Calculated properties

Compound & System & Functional & Remark & Result \\
\hline
Si vacancy near the interface of SiO2 on Si(001) under 1.5% biaxial compression & 2.1 Å into the Si from interface 1, at a site bonded to 4 Si & HSE06 & one site in one model; this method missed its lab check & isotropic Si-29 hyperfine coupling constant of the atom with the largest spin density, charge state -1 -290.6 MHz \\
interstitial H near the interfaces of HfO2 on an interfacial SiO2 layer on Si(110) & 2.7 Å into the amorphous SiO2 from interface 4, the lower (110) face of Si against SiO2, bonded to 1 O at charge +1, bonded to 1 H at charge -1 & HSE06 & one site in one model; the defect moves or rebonds away from this site; this method missed its lab check & isotropic Si-29 hyperfine coupling constant of the atom with the largest spin density, charge state 0 -240.6 MHz \\
substitutional silicon defect (Si_C) near the SiO2-on-SiC interface (4H polytype, (11-20) plane) & 2.0 Å into the 4H-SiC from interface 2, at a site bonded to 4 Si & HSE06 & one site in one model; this method missed its lab check & isotropic Si-29 hyperfine coupling constant of the atom with the largest spin density, charge state +1 60.6 MHz \\